Calculated properties

| crystal | symmetry | system | theory | remark | result |
|---|---|---|---|---|---|
| 4H-SiC | - | pair made of a silicon-on-carbon antisite and a vanadium atom occupying a silicon lattice site, 4H polytype, charge 0, spin 1/2, on the quasi-cubic site of C and the quasi-cubic site of Si, about C1 symmetry, nucleus: V with 4 C at 1.90 to 2.40 Å and 2 Si at 2.28 to 2.61 Å, part of the defect and with the most spin | PBEsol on HSE06 geometries | transition-metal guests' couplings missed their lab check; the orbital term is left out, and may be large | isotropic ⁵¹V hyperfine coupling a -51.0 MHz; axial ⁵¹V hyperfine coupling b (A∥ = a + 2b) -68.2 MHz |
| a-InGaZnO₄ (low density, 5.24 g/cc) | - | O atom (of those within 4 Å) whose 1s level changes most at an O vacancy (charge 0) | r²SCAN with half a core hole | such values missed their lab check; a learned potential made the glass; some sites aren't minima in HSE06; some sites include a lasting rearrangement of the glass | shift of the centroid of the O K-edge absorption (relative to the same atom without the defect, mean over the 5 sites where it's bonded to 1 In and 2 Ga) 0.16 eV; shift of the centroid of the O K-edge absorption (relative to the same atom without the defect, mean over the 8 sites where it's bonded to 1 In, 1 Ga and 1 Zn) -0.07 eV |
| initially clean m-WO₃(001) after O → 2 Cl exchange at 3.7 O sites per nm² | - | reaction O(surface) + Cl2(g) → 2 Cl(surface) + 1/2 O2(g), 1.08 nm² cell | HSE06//r²SCAN+rVV10 | not checked against measurements | mean reaction energy (from zero up to this coverage) 0.45 eV |
| fluorinated (001) surface of monoclinic HfO₂ with a bridging F coverage of 7.6 nm⁻² | - | Si atom (bonded to 3 H and Si; 2.7 Å above the adsorbate-free surface's top heavy atom) of intact adsorbed Si2H6, coverage 0.95 per nm² | HSE06 ΔSCF on r²SCAN+rVV10 geometries | not checked against measurements; one of several forms of this termination; the surface is metastable, as it has a lower form | core-level Si 2p3/2 binding-energy shift (relative to Si bonded to 3 H and Si in gaseous Si2H6) -0.51 eV |
| ordered Hf₀.₅Zr₀.₅O₂ | No. 7 | W_Hf-v_Hf associate, polar orthorhombic phase, Hf and Zr in alternate (001) planes, charge -1, spin 1/2, about C1 symmetry, nucleus: Zr with 7 O at 2.01 to 2.28 Å, 2.15 Å from the atom with the most spin | r²SCAN on HSE06 geometries | this charge is never the stable one; the isotropic part is numerically unsure by about 3 MHz; the isotropic part lacks core polarization; in a test radical the isotropic part was over 25% off the all-electron value | isotropic ⁹¹Zr hyperfine coupling a 10.8 MHz |
| the aqueous conversion of [Ti(C6H4O2)2(OH)(H2O)]⁻ (distorted octahedral, singlet, ligand bound by 4 phenolic O) to [Ti(C6H4O2)2(OH)]⁻ (square pyramidal, singlet, ligand bound by 4 phenolic O) | - | balanced by liquid water; ligand, in any protonation state: catecholate | r²SCAN-D4/SMD//B3LYP-D4 with no outer waters | not checked against measurements | standard Gibbs energy change at 25 °C 9.6 kJ/mol |
| a shorted capacitor of polar (Pca21) Hf0.5Zr0.5O2 (001) on Ti-ended TiN(111) and under RuAl(110) | - | 8 cation planes thick, ordered alloy, rock-salt TiN and CsCl-type RuAl strained to fit the film, abrupt single-domain model, polarization counted from cubic fluorite, at the bottom electrode | PBEsol with a finer k-mesh on r²SCAN+rVV10 geometries | the same calculation in r2SCAN+rVV10 missed its lab check; includes any change in the interface's bonding | change in the electron barrier on polarization switching (pointing away from the electrode minus toward it) 0.55 eV |
| thermal ALD of Ni2Al3 on Al-terminated Ni2Al3(10-11) from Ni(Me-amd)2, then Al(CH3CH(CH2)CH3)3 | - | doses: 10 Pa for 2 s then 100 Pa for 10 s, with 5 s purges, Me-amd: N,N'-dimethylacetamidinate | a mean-field microkinetic model on r²SCAN+rVV10//rev-vdW-DF2 (worse than guessing on published processes) | this model missed its lab check; growth from the precursor alone may be false; the precursor already loosens a ligand as it lands; the model has no sink for the precursor's carbon, so any that stays limits growth; saturation is unsure, as dense layers rebuild the surface; growth, with solid C favoured; the amount may depend on the film's assumed reach; the co-reactant alone keeps depositing its own metal | net Al growth per cycle (400 °C) 1.6 atoms/nm²; net Ni growth per cycle (400 °C) 1.3 atoms/nm² |
| beta-Ga2O3 | C2/m | Li on Ga's site next to Ti on Ga's site, charge -1, on the Ga site with 6 O at 1.94 to 2.07 Å, atom: Li with 6 O at 1.96 to 2.33 Å, part of the defect | PBEsol ΔSCF on r²SCAN geometries | such values missed their lab check, which had only other elements | core-level Li 1s binding-energy shift (relative to Li on Ga's site at charge -2) 0.62 eV |
| monoclinic ZrO₂ | No. 14 | Cl_O-Si_Zr associate, charge 0, spin 1/2, on the O site with 3 Zr at a mean 2.09 Å, about C1 symmetry, nucleus: Zr with 7 O at 2.07 to 2.27 Å, 3.18 Å from the atom with the most spin | DD-PBE0 on HSE06 geometries | not checked against measurements; this charge is never the stable one | quadrupole coupling eQVzz/h of ⁹¹Zr -14.1 MHz |
| the aqueous oxidation of the Si-Ge bond of Si(GeH3)3-GeH3 (a cluster model of SiGe) by ClO⁻ | - | 3 further explicit waters, etchant at 1 mol/L, one-step oxidation | PBE0-D3(BJ)/SMD//B3LYP-D4 | this method missed its lab check | Gibbs energy of the reactant complex relative to the separated reactants (25 °C) 26.2 kJ/mol; Gibbs energy of the transition state relative to the separated reactants (Si-O forms, Ge-O forms, Si-Ge breaks and O-Cl breaks, 25 °C) 68.2 kJ/mol; Gibbs energy of the product complex relative to the separated reactants (25 °C) -333.0 kJ/mol |
| amorphous Hf2Si2O5N2 | - | reaction Hf-O + NH3 → Hf-NH2 + H-O of one molecule with one Hf-O bond, at one 2.33 Å bond picked as typical, with the attacked Hf bonded to 5 O and 2 N, and the leaving O to 1 Si and 2 Hf at angles of 87° and 108° to the bond | r²SCAN+rVV10 | barely checked against measurements; a learned potential made the glass; other bonds change too; probably about 0.2 eV too low, to judge by coupled cluster on molecules; the search is unsure in glasses with a metal; includes the molecule's move from another atom, where it may react more easily; the attacked bond doesn't fully break | activation barrier (from the molecule's lowest state beside the bond) 1.43 eV |
| Co at the coincidence boundary between Cu (111) and Ti (0001) | - | one solute atom per 0.66 nm², matched at 4:3 surface cells, rotated by 30°, Ti strained by -0.6% and -0.6% | PBEsol | the same calculation in r2SCAN missed its lab check; an idealized interface, with no sites tried inside the Ti; the conductor would break within itself first | Rice-Wang change in the work of separation per solute atom (negative if embrittling) (solute on the Ti fracture surface) -0.41 eV |
| N_O near the a-HfO₂/a-InGaZn₄O₇ interface | - | 1.9 Å into the amorphous InGaZn4O7 from interface 2, at a site bonded to 1 Ga + 1 In + 2 Zn | HSE06 | one site in one model; a metastable level; includes a wider rearrangement of the stack; not converged with the cell's size; this method missed its lab check; includes rebonding | mass-weighted displacement ΔQ between the charge states (+1/0) 31.8 amu^½ Å |
| B4 ZnO | - | Ag_Zn-Al_Zn associate, charge +1, spin 1/2, about C1 symmetry, nucleus: Zn with 4 O at 1.96 to 1.98 Å, 3.15 Å from the atom with the most spin | HSE06 | - | net spin on the atom (in its Voronoi cell) 0.008 electrons; net s spin on the atom (in its PAW sphere) -0.002 electrons; net d spin on the atom (in its PAW sphere) 0.009 electrons |
| Si–N bond cleavage in the silicon nitride cluster model Si(OH)₂F-NHSiH₃ by two HF molecules in aqueous solution | - | 3 further explicit waters, etchant at 1 mol/L, its parts already together, associative path | LC-ωPBE-D3(BJ)/SMD//B3LYP-D4 | this method missed its lab check; the change with temperature is unreliable; ωB97M-V's Si-N barriers are far below those from measured etch rates | log10 of the Eyring rate per bond in s⁻¹ (80 °C, 1 mol/L of preassociated etchant) 4.6 |